Q: What does LDA give for Er-doped, O-deficient tetragonal Hf$_{0.5}$Zr$_{0.5}$O$_{2}$ (P42/nmc) with Er on 6.25% of cation sites and compensating vacancies on 1.56% of O sites (clamped to the polar phase's (111) plane at 0% biaxial strain, in its own lowest orientation, one quasi-random Hf15Zr15Er2O63 cell) (remark: the same calculation in r2SCAN+rVV10 missed its lab check)?
A: The one third of the trace of the static dielectric tensor at fixed strain is 39.1, the static permittivity normal to the film at fixed strain, with its fourfold axis at about 55° to the film's normal is 37.4, the smallest eigenvalue of the static ε$_{r}$ tensor at zero strain change is 22.1, the middle principal static relative permittivity at fixed strain is 44.0 and the highest principal component of the static clamped-strain permittivity is 51.2.

Task: estimate the PBEsol + Boltzmann transport with a constant mean free path result for Pd5AgP (P4/mmm) (r2SCAN structure) (remark: not checked against measurements).
Answer: orbital MR (B ⊥ I, Bλ = 100 T nm, three-axis average) 1.6 %, orbital MR (B ⊥ I, Bλ = 1000 T nm, three-axis average) 57 %, longitudinal orbital magnetoresistance Δρ/ρ at Bℓ = 100 T nm, averaged over three axes 0.52 % and longitudinal orbital magnetoresistance Δρ/ρ at Bℓ = 1000 T nm, averaged over three axes 11 %

Task: estimate the r2SCAN on r2SCAN+rVV10 geometries result for a C atom (bonded to 3 H and C; the lower in binding energy of 2 such; one of 2 alike) of gaseous N,N'-diisopropylformamidine (HiPr-fmd) (isolated molecule).
Answer: ground-state Bader charge of C -0.02 e and final-state Bader charge of C, including the core-hole charge -1.09 e

Task: estimate the LAK on r2SCAN geometries result for a Ga atom (bonded to 4 O; 3.97 Å from the defect) at an O vacancy holding two H (charge +2; as one H on metal and a hydroxyl; the missing O was bonded to 3 Ga; nearest metals Ga at 1.8 Å, Ga at 1.9 Å, Ga at 2.2 Å, Ga at 3.4 Å and Ga at 3.7 Å) in a-GaZnO (Ga:Zn = 5:1) (remark: such values missed their lab check; a learned potential made the glass).
Answer: ⁷¹Ga quadrupolar coupling constant C_Q -15.3 MHz

Q: What does r2SCAN+rVV10//rev-vdW-DF2 give for the reaction Rh(C2H4)2(Cp)* → Rh(C2H4)(Cp)* + C2H4* on Rh(111) precovered with 5.7 NH per nm² (1.57 nm² cell) (remark: the same calculation in rev-vdW-DF2 missed its lab check on clean surfaces' barriers; the slab's lower magnetic state isn't used)?
A: The E$_{a}$ from the adsorbed reactant is 1.68 eV and the energy of the activated complex relative to the reactant in the gas phase is 0.62 eV.

Q: What does optB88-vdW//r2SCAN+rVV10 give for the reaction O-H* + MoO2Br2 → O-MoO2Br* + HBr on TiN(111), with a full layer of O in the places of the next N, and H on one O in three (0.93 nm² cell) (remark: r2SCAN+rVV10 missed its lab check on barriers; crowded by its periodic images; the adsorbed molecule is an ion; the path was followed in a higher electronic state)?
A: The barrier height measured from the adsorbed state is 0.90 eV.

Task: estimate the LAK on r2SCAN geometries result for an O atom (bonded to 2 Ga and 1 Zn; 2.83 Å from the defect) at interstitial H (charge -1; as H on metal; nearest metals Ga at 1.6 Å, Zn at 1.7 Å, Ga at 2.5 Å, Ga at 3.0 Å and In at 3.0 Å) in amorphous 2:3:1 indium-gallium-zinc oxide (remark: such values missed their lab check; a learned potential made the glass; usually not the lowest form at this charge; includes a lasting rearrangement of the glass).
Answer: ¹⁷O QCC (C_Q) 5.88 MHz

Q: What does transition-state theory with Eckart tunneling on r2SCAN-D4//ωB97X-D3(BJ) give for the gas-phase ligand exchange Cu(iPr-amd) + Al(CH3)3 → Cu(CH3) + Al(iPr-amd)(CH3)2 (iPr-amd: N,N'-diisopropylacetamidinate) (remark: not checked against measurements; in ωB97M-V at 300 °C it's limited by collisions, so only an upper bound; overstated, as the saddle lies below the reactants)?
A: The log10 k at 100 °C (high-pressure limit, k in cm³ molecule⁻¹ s⁻¹) is -9.5, the log10 k at 200 °C (high-pressure limit, k in cm³ molecule⁻¹ s⁻¹) is -9.5, the log10 k at 300 °C (high-pressure limit, k in cm³ molecule⁻¹ s⁻¹) is -9.4 and the log10 k at 400 °C (high-pressure limit, k in cm³ molecule⁻¹ s⁻¹) is -9.4.

Q: What does ωB97M-V/C-PCM//B3LYP-D4 give for the Si-N bond-breaking reaction in wet etching of silicon nitride by aqueous HF plus H$_{3}$O⁺ (cluster model SiF$_{3}$-NHSiH$_{3}$) (3 further explicit waters, etchant at 1 mol/L, its parts already together, associative path) (remark: this method missed its lab check; a structure keeps a stray imaginary mode)?
A: The ΔG$_{PC}$ relative to isolated reactants (T = 25 °C) is -74.7 kJ/mol.

Task: estimate the HSE06 on r2SCAN+rVV10 geometries result for Sc-doped layered hexagonal AlN (8.33% of cation sites, layers held flat) (stress-free, one quasi-random Al44Sc4N48 cell) (remark: not checked against measurements).
Answer: highest occupied level relative to that of the wurtzite phase, aligned at the anions 1.25 eV and conduction band minimum relative to that of the wurtzite phase, anion-aligned -0.06 eV

Q: What does transition-state theory on PBEsol with r2SCAN+rVV10's prefactor give for a single Cu adatom at a B-type step on Cu(111) with 50% Sn in the edge row, at every other site (remark: the same calculation in r2SCAN+rVV10 missed its lab check on barriers; the adatom is metastable, as it's lower once it enters or rearranges the surface; the added element's arrangement is assumed)?
A: The ledge-diffusion hop rate per path along the step bottom at 25 °C is 1.1e+06 s⁻¹, the ledge-diffusion hop rate per path along the step bottom at 100 °C is 2.1e+07 s⁻¹, the ledge-diffusion hop rate per path along the step bottom at 250 °C is 6.2e+08 s⁻¹ and the ledge-diffusion hop rate per path along the step bottom at 400 °C is 4e+09 s⁻¹.

Q: What does transition-state theory on r2SCAN+rVV10 give for the reaction [C6H5N]H* + RuCp2 → [C6H5N]Ru(C5H5)* + CpH (RuCp2 = bis(cyclopentadienyl)ruthenium) at a full inhibitor layer of aniline (bound by aniline → C6H6N* + ½ H2; 1.9 per nm²) on bare (0001) face of ruthenium (1.57 nm² cell, gas at 10 Pa) (remark: not checked against measurements; with estimated vibrations)?
A: The log10 of the prefactor of the reaction from the adsorbed state in s⁻¹ at 250 °C is 12.1 and the decadic logarithm of the rate coefficient in s⁻¹ for reaction out of the adsorbed state at 250 °C is -10.5.